With rev-vdW-DF2, we obtain for the Ta-Pd compound TaPd₅ in Cmmm (+2.4% equibiaxial strain in (010)) a D(E) averaged from about 0.2 eV below to about 0.2 eV above EF of 0.544 states/eV per atom.

Calculations on the aluminum tantalum carbide Al₂TaC₃ in P3̄m1 (+1% equibiaxial strain in (101̄0)) with DFT (r2SCAN) yield a D(E) averaged from about 0.2 eV below to about 0.2 eV above EF of 0.278 states/eV per atom, a strain energy per atom of 3.023 meV/atom and a mean biaxial stress (tension positive) of 4.558 GPa.

With optB86b-vdW, we obtain for the Ca-Pt-Zn compound Ca₂Pt₃Zn in R3̄m a D(E) averaged from about 0.2 eV below to about 0.2 eV above EF of 0.320 states/eV per atom.

With r2SCAN+SOC, we obtain for the beryllium copper lead selenide BeCu₂PbSe₄ in I4̄2m (cell parameters taken from BeCu₂GeSe₄) a D(E) averaged from about 0.2 eV below to about 0.2 eV above EF of 0.261 states/eV per atom.

With DFT-PBEsol, we obtain for the titanium boride TiB in I4₁/amd a D(E) averaged from about 0.2 eV below to about 0.2 eV above EF of 0.559 states/eV per atom.

Calculations on InGa2NAs2 in Imm2 with DFT-PBEsol yield a D(E) averaged from about 0.2 eV below to about 0.2 eV above EF of 0.091 states/eV per atom, an isotropic shear modulus μ (Hill approximation) of 40.07 GPa, a Young's modulus E in the Hill approximation of 103.7 GPa, a Poisson's ratio (Hill) of 0.294, an estimated Vickers hardness (empirical correlation) of 6.051 GPa and a longitudinal wave velocity of the polycrystalline aggregate of 4.861 km/s.

With vdW-DF3-opt2, we obtain for LaYMn2Ru2P4 in C222 a D(E) averaged from about 0.2 eV below to about 0.2 eV above EF of 0.560 states/eV per atom.

With PBEsol+SOC, we obtain for the Li-Rh-Sn compound LiRh₂Sn in Fm3̄m a D(E) averaged from about 0.2 eV below to about 0.2 eV above EF of 0.311 states/eV per atom and an average Fermi velocity of 7.178 10⁵ m/s.

Calculations on the molybdenum ruthenium iridium oxide MoRuIrO₆ in P3m1 (+1% equibiaxial strain in (0001)) with r2SCAN+SOC yield a D(E) averaged from about 0.2 eV below to about 0.2 eV above EF of 0.259 states/eV per atom, a maximum local spin moment of 1.737 Bohr magnetons and a maximum absolute m_orb over all atomic sites of 0.060 Bohr magnetons.

With TASK, we obtain for PbP in P-3m1 a D(E) averaged from about 0.2 eV below to about 0.2 eV above EF of 0.516 states/eV per atom and an average Fermi velocity of 7.898 10⁵ m/s.

Calculations on CN₃Ru₂Ta₂ in Pmm2 with OFR2 yield a D(E) averaged from about 0.2 eV below to about 0.2 eV above EF of 0.491 states/eV per atom.

With DFT (LDA), we obtain for GaO₂TeY in P4mm a D(E) averaged from about 0.2 eV below to about 0.2 eV above EF of 0.137 states/eV per atom.